First-principles data

Task: estimate the r²SCAN result for Sr3Zn2Si2 [C2/m].
Answer: ε$_{2}$^inter(3 eV) 9.3 and ε$_{2}$^inter(5 eV) 5.6

Task: estimate the r²SCAN result for tetragonal V$_{7}$Cr [#139].
Answer: ε$_{2}$^inter(3 eV) 22 and ε$_{2}$^inter(5 eV) 7.8

Q: What does r²SCAN give for hexagonal Sc$_{2}$MoB$_{6}$ [#191]?
A: The ε$_{2}$^inter(0.5 eV) is 44, the ε$_{2}$^inter(0.75 eV) is 38, the ε$_{2}$^inter(1 eV) is 34, the ε$_{2}$^inter(1.25 eV) is 29, the ε$_{2}$^inter(1.5 eV) is 24 and the ε$_{2}$^inter(2 eV) is 19.

Q: What does r²SCAN give for cubic ScNiPtSn [#216]?
A: The ε$_{2}$^inter(3 eV) is 11 and the ε$_{2}$^inter(5 eV) is 11.

Q: What does r2SCAN+rVV10 give for rhombohedral La$_{5}$Y$_{3}$As$_{8}$ [#166]?
A: The ε$_{2}$^inter(3 eV) is 9.2 and the ε$_{2}$^inter(5 eV) is 8.6.

Task: estimate the r²SCAN result for Ti2Ir [Cmcm].
Answer: ε$_{2}$^inter(3 eV) 19 and ε$_{2}$^inter(5 eV) 13

Q: What does r²SCAN give for monoclinic Hf$_{4}$PS$_{5}$ [#12]?
A: The ε$_{2}$^inter(0.5 eV) is 6.1, the ε$_{2}$^inter(0.75 eV) is 1.6, the ε$_{2}$^inter(1 eV) is 8.4, the ε$_{2}$^inter(1.25 eV) is 13, the ε$_{2}$^inter(1.5 eV) is 8.6 and the ε$_{2}$^inter(2 eV) is 11.

Task: estimate the r²SCAN result for hexagonal EuPt$_{4}$B [#191].
Answer: ε$_{2}$^inter(0.5 eV) 63, ε$_{2}$^inter(0.75 eV) 42, ε$_{2}$^inter(1 eV) 38, ε$_{2}$^inter(1.25 eV) 37, ε$_{2}$^inter(1.5 eV) 29 and ε$_{2}$^inter(2 eV) 21

Q: What does r²SCAN give for Hf2IrGa2 [P4/mnc]?
A: The ε$_{2}$^inter(3 eV) is 17 and the ε$_{2}$^inter(5 eV) is 9.4.

Task: estimate the r²SCAN result for tetragonal Mg$_{2}$RhGe$_{2}$ [#127].
Answer: ε$_{2}$^inter(3 eV) 20 and ε$_{2}$^inter(5 eV) 10

Task: estimate the r²SCAN result for tetragonal NiRhCu$_{4}$ [#123].
Answer: ε$_{2}$^inter(0.5 eV) 93, ε$_{2}$^inter(0.75 eV) 49, ε$_{2}$^inter(1 eV) 37, ε$_{2}$^inter(1.25 eV) 30, ε$_{2}$^inter(1.5 eV) 27 and ε$_{2}$^inter(2 eV) 18

Task: estimate the r²SCAN result for orthorhombic BaSrSi$_{2}$ [#38].
Answer: ε$_{2}$^inter(3 eV) 12 and ε$_{2}$^inter(5 eV) 6.2

Task: estimate the r2SCAN+U result for orthorhombic CuCr$_{2}$WO$_{8}$ [#65].
Answer: ε$_{2}$^inter(3 eV) 2.5 and ε$_{2}$^inter(5 eV) 6.5

Q: What does r²SCAN give for cubic Sr$_{2}$NiPtZn$_{6}$ [#225]?
A: The ε$_{2}$^inter(0.5 eV) is 15, the ε$_{2}$^inter(0.75 eV) is 5.5, the ε$_{2}$^inter(1 eV) is 7.2, the ε$_{2}$^inter(1.25 eV) is 14, the ε$_{2}$^inter(1.5 eV) is 12 and the ε$_{2}$^inter(2 eV) is 13.

Task: estimate the r²SCAN result for orthorhombic TbNiAl$_{2}$ [#63].
Answer: ε$_{2}$^inter(3 eV) 11 and ε$_{2}$^inter(5 eV) 9.1

Q: What does r²SCAN give for BiZrGe2O8 [I-4m2]?
A: The ε$_{2}$^inter(0.5 eV) is 0.00, the ε$_{2}$^inter(0.75 eV) is 0.00, the ε$_{2}$^inter(1 eV) is 0.00, the ε$_{2}$^inter(1.25 eV) is 0.00, the ε$_{2}$^inter(1.5 eV) is 0.10 and the ε$_{2}$^inter(2 eV) is 1.5.

Q: What does r²SCAN give for orthorhombic LaPtAl$_{3}$ [#62]?
A: The ε$_{2}$^inter(0.5 eV) is 51, the ε$_{2}$^inter(0.75 eV) is 39, the ε$_{2}$^inter(1 eV) is 26, the ε$_{2}$^inter(1.25 eV) is 20, the ε$_{2}$^inter(1.5 eV) is 20 and the ε$_{2}$^inter(2 eV) is 20.

Q: What does r²SCAN give for orthorhombic TlAgCd$_{2}$F$_{8}$ [#47]?
A: The ε$_{2}$^inter(0.5 eV) is 0.25, the ε$_{2}$^inter(0.75 eV) is 0.32, the ε$_{2}$^inter(1 eV) is 0.33, the ε$_{2}$^inter(1.25 eV) is 0.29, the ε$_{2}$^inter(1.5 eV) is 0.29 and the ε$_{2}$^inter(2 eV) is 0.18.

Task: estimate the r²SCAN result for orthorhombic La$_{2}$RhIrGe$_{4}$ [#38].
Answer: ε$_{2}$^inter(0.5 eV) 40, ε$_{2}$^inter(0.75 eV) 28, ε$_{2}$^inter(1 eV) 21, ε$_{2}$^inter(1.25 eV) 19, ε$_{2}$^inter(1.5 eV) 17 and ε$_{2}$^inter(2 eV) 14

Q: What does r²SCAN give for tetragonal SrRhAsF [#129]?
A: The ε$_{2}$^inter(3 eV) is 7.2 and the ε$_{2}$^inter(5 eV) is 3.9.

Q: What does r²SCAN give for Y2Al3Si [Pmm2]?
A: The ε$_{2}$^inter(3 eV) is 14 and the ε$_{2}$^inter(5 eV) is 7.8.

Q: What does r²SCAN give for orthorhombic CrNi$_{5}$ [#65]?
A: The ε$_{2}$^inter(0.5 eV) is 94, the ε$_{2}$^inter(0.75 eV) is 76, the ε$_{2}$^inter(1 eV) is 66, the ε$_{2}$^inter(1.25 eV) is 53, the ε$_{2}$^inter(1.5 eV) is 40 and the ε$_{2}$^inter(2 eV) is 26.

Task: estimate the r²SCAN result for monoclinic MgPd$_{3}$As [#12].
Answer: ε$_{2}$^inter(3 eV) 11 and ε$_{2}$^inter(5 eV) 5.8

Q: What does r²SCAN give for tetragonal YCoSiN [#129]?
A: The ε$_{2}$^inter(0.5 eV) is 1.2, the ε$_{2}$^inter(0.75 eV) is 4.9, the ε$_{2}$^inter(1 eV) is 7.4, the ε$_{2}$^inter(1.25 eV) is 6.8, the ε$_{2}$^inter(1.5 eV) is 8.2 and the ε$_{2}$^inter(2 eV) is 6.4.